transition-state theory on r2SCAN+rVV10 predicts that the reaction Ru(tmm)(CO)3 → Ru(tmm)(CO)3* (between the inhibitors; Ru(tmm)(CO)3 = tricarbonyl(trimethylenemethane)ruthenium) at a full inhibitor layer of trimethylamine (bound by NMe3 → C3H8N* + ½ H2; 3.2 per nm²), less one molecule per cell, on clean ruthenium (0001) surface (1.57 nm² slab cell, gas phase at 10 Pa) (remark: not checked against measurements; from a constrained structure, not a true saddle; other bonds change too; the top may be a constrained point on the way into the layer; with estimated vibrations) has a log₁₀ of the net reaction rate per surface site (s⁻¹) at 150 °C, side reactions ignored of 3.9, a log₁₀ of the net reaction rate per surface site (s⁻¹) at 250 °C, side reactions ignored of 3.1 and a log₁₀ of the net reaction rate per surface site (s⁻¹) at 350 °C, side reactions ignored of 2.6.

transition-state theory on r2SCAN+rVV10 predicts that the reaction O-H* + AlMe2(OiPr) → O-AlMe(OiPr)* + CH4 (AlMe2(OiPr) = isopropoxodimethylaluminium) at a full inhibitor layer of bis(dimethylamino)dimethylsilane (bound by SiMe2(NMe2)2 + H* → SiC4H12N* + C2H7N; 1.8 per nm²) on a-Al₂O₃ with a surface OH coverage of 7.2 per nm² (1.11 nm² slab cell, gas phase at 10 Pa) (remark: not checked against measurements; one patch of a glass that a learned potential made; the slab has a lower form; with estimated vibrations) has a log₁₀ of the net reaction rate per surface site (s⁻¹) at 150 °C, side reactions ignored of 1.6, a log₁₀ of the net reaction rate per surface site (s⁻¹) at 250 °C, side reactions ignored of 3.7 and a log₁₀ of the net reaction rate per surface site (s⁻¹) at 350 °C, side reactions ignored of 3.7.

transition-state theory on rev-vdW-DF2//r2SCAN+rVV10 gives the reaction C6H6N* + H2O → aniline + OH* at a full inhibitor layer of aniline (bound by aniline → C6H6N* + ½ H2; 5.4 per nm²) on clean copper (111) surface (1.48 nm² slab cell, gas phase at 10 Pa) (remark: r2SCAN+rVV10 missed its lab check on layers' densities and losses; the loss may only thin the layer; the reference surface relaxed to a lower form) a log₁₀ of the net reaction rate per surface site (s⁻¹) at 150 °C, side reactions ignored of -1.9, a log₁₀ of the net reaction rate per surface site (s⁻¹) at 250 °C, side reactions ignored of -1.4, a log₁₀ of the net reaction rate per surface site (s⁻¹) at 350 °C, side reactions ignored of -1.0 and a log₁₀ of the net reaction rate per surface site (s⁻¹) at 450 °C, side reactions ignored of -0.8.

transition-state theory on r2SCAN+rVV10 predicts that the reaction [C4H7O2]* + Ru(EtCp)2 → EtCp* + [C4H7O2]Ru(EtCp) (Ru(EtCp)2 = bis(ethylcyclopentadienyl)ruthenium) at a full inhibitor layer of butanoic acid (bound by nPrCOOH + NH2* → C4H7O2* + NH3; 4.3 per nm²), less one molecule per cell, on a-Si₃N₄ with 4.3 NH₂/nm² and 4.3 NH/nm² (1.16 nm² slab cell, gas phase at 10 Pa) (remark: not checked against measurements; from a constrained structure, not a true saddle; its edge-sharing tetrahedra may be unusually reactive; one patch of a glass that a learned potential made; the final products' energy is unknown; the slab has a lower form; with estimated vibrations) has a log₁₀ of the net reaction rate per surface site (s⁻¹) at 150 °C, side reactions ignored of -56.0, a log₁₀ of the net reaction rate per surface site (s⁻¹) at 250 °C, side reactions ignored of -45.6 and a log₁₀ of the net reaction rate per surface site (s⁻¹) at 350 °C, side reactions ignored of -38.5.

transition-state theory on rev-vdW-DF2//r2SCAN+rVV10 predicts that the reaction [C4H7O2]* + Ru(EtCp)2 → EtCp* + [C4H7O2]Ru(EtCp) (Ru(EtCp)2 = bis(ethylcyclopentadienyl)ruthenium) at a full inhibitor layer of butanoic acid (bound by nPrCOOH + OH* → C4H7O2* + H2O; 0.7 per nm²) on SiOCH model surface of methylated a-SiO₂ (2.8 Si-CH₃/nm², 1.4 OH/nm²) (1.45 nm² slab cell, gas phase at 10 Pa) (remark: not checked against measurements; a higher saddle may lie on the way; from a constrained structure, not a true saddle; one patch of a glass that a learned potential made; the slab may have a lower form; with estimated vibrations) has a log₁₀ of the net reaction rate per surface site (s⁻¹) at 150 °C, side reactions ignored of -29.6, a log₁₀ of the net reaction rate per surface site (s⁻¹) at 250 °C, side reactions ignored of -23.8 and a log₁₀ of the net reaction rate per surface site (s⁻¹) at 350 °C, side reactions ignored of -20.1.

transition-state theory on optB88-vdW//r2SCAN+rVV10 gives the reaction ethanedithiol → C2H5S2* + H* (ethanedithiol = 1,2-ethanedithiol) on clean tungsten (110) surface (1.13 nm² slab cell, gas phase at 10 Pa) (remark: r2SCAN+rVV10 missed its lab check on sticking probabilities; an upper limit; no saddle was found) a log₁₀ of the net reaction rate per surface site (s⁻¹) at 150 °C, side reactions ignored of 4.4, a log₁₀ of the net reaction rate per surface site (s⁻¹) at 250 °C, side reactions ignored of 4.4, a log₁₀ of the net reaction rate per surface site (s⁻¹) at 350 °C, side reactions ignored of 4.3 and a log₁₀ of the net reaction rate per surface site (s⁻¹) at 450 °C, side reactions ignored of 4.3.

transition-state theory on r2SCAN+rVV10 gives the reaction [C8H10N]* + Ru(EtCp)2 → EtCp* + [C8H10N]Ru(EtCp)* (Ru(EtCp)2 = bis(ethylcyclopentadienyl)ruthenium) at a full inhibitor layer of N,N-dimethylaniline (bound by PhNMe2 → C8H10N* + ½ H2; 2.2 per nm²), less one molecule per cell, on bare TiN(100) (1.78 nm² cell, gas at 10 Pa) (remark: not checked against measurements; from a constrained structure, not a true saddle; its electronic state is in doubt; the final products' energy is unknown; with estimated vibrations) a log₁₀ of the net reaction rate per surface site (s⁻¹) at 150 °C, side reactions ignored of -52.7, a log₁₀ of the net reaction rate per surface site (s⁻¹) at 250 °C, side reactions ignored of -42.1 and a log₁₀ of the net reaction rate per surface site (s⁻¹) at 350 °C, side reactions ignored of -35.4.

transition-state theory on HSE06-D3(BJ)//r2SCAN+rVV10 gives the reaction O-H* + Ru(tmm)(CO)3 → O-Ru(CO)3(tmm·H)* (Ru(tmm)(CO)3 = tricarbonyl(trimethylenemethane)ruthenium) at a full inhibitor layer of butylphosphonic acid (bound by BuPO3H2 + OH* → PC4H10O3* + H2O; 3.3 per nm²), less one molecule per cell, on amorphous HfO2 with 6.7 OH per nm² (1.19 nm² cell, gas at 10 Pa) (remark: not checked against measurements; a product has no bond to the surface, and might desorb; from a constrained structure, not a true saddle; one patch of a glass that a learned potential made; the product can fall back, so it assumes a further step that takes 1 s; the true top may be higher; with estimated vibrations) a log₁₀ of the net reaction rate per surface site (s⁻¹) at 150 °C, side reactions ignored of -9.6, a log₁₀ of the net reaction rate per surface site (s⁻¹) at 250 °C, side reactions ignored of -10.5 and a log₁₀ of the net reaction rate per surface site (s⁻¹) at 350 °C, side reactions ignored of -11.2.

transition-state theory on optB88-vdW//r2SCAN+rVV10 gives the reaction Mo(C6H6)2 → C12H11Mo* + H* (by C-H scission) at a full inhibitor layer of aniline (bound by aniline → C6H6N* + ½ H2; 2.6 per nm²), less one molecule per cell, on bare Mo(110) (1.54 nm² cell, gas at 10 Pa) (remark: not checked against measurements; a structure isn't fully relaxed; with estimated vibrations) a log₁₀ of the net reaction rate per surface site (s⁻¹) at 150 °C, side reactions ignored of 4.2, a log₁₀ of the net reaction rate per surface site (s⁻¹) at 250 °C, side reactions ignored of 4.2 and a log₁₀ of the net reaction rate per surface site (s⁻¹) at 350 °C, side reactions ignored of 4.1.

transition-state theory on HSE06-D3(BJ)//r2SCAN+rVV10 gives the reaction [C2H5O]* + MoCl5 → Cl* + [C2H5O]MoCl4 at a full inhibitor layer of ethanol (bound by EtOH + OH* → C2H5O* + H2O; 4.1 per nm²), less one molecule per cell, on amorphous TiO2 with 4.1 OH per nm² (1.46 nm² cell, gas at 10 Pa) (remark: not checked against measurements; from a constrained structure, not a true saddle; one patch of a glass that a learned potential made; the adsorbed product is only the whole precursor, with a bridging ligand; the products lie above the transition state; with estimated vibrations) a log₁₀ of the net reaction rate per surface site (s⁻¹) at 250 °C, side reactions ignored of 4.1, a log₁₀ of the net reaction rate per surface site (s⁻¹) at 400 °C, side reactions ignored of 4.1 and a log₁₀ of the net reaction rate per surface site (s⁻¹) at 550 °C, side reactions ignored of 3.9.

transition-state theory on r2SCAN+rVV10 predicts that the reaction [C4H12NSi]* + Ru(tmm)(CO)3 → [C4H12NSi]Ru(tmm)(CO)2* + CO (Ru(tmm)(CO)3 = tricarbonyl(trimethylenemethane)ruthenium) at a full inhibitor layer of bis(dimethylamino)dimethylsilane (bound by SiMe2(NMe2)2 + H* → SiC4H12N* + C2H7N; 1.4 per nm²) on Cu2O(100) with 5.6 bridging OH per nm² (a model of copper's native oxide) (1.43 nm² cell, gas at 10 Pa) (remark: not checked against measurements; an unconfirmed saddle; with estimated vibrations) has a log₁₀ of the net reaction rate per surface site (s⁻¹) at 150 °C, side reactions ignored of -20.1, a log₁₀ of the net reaction rate per surface site (s⁻¹) at 250 °C, side reactions ignored of -16.5 and a log₁₀ of the net reaction rate per surface site (s⁻¹) at 350 °C, side reactions ignored of -14.0.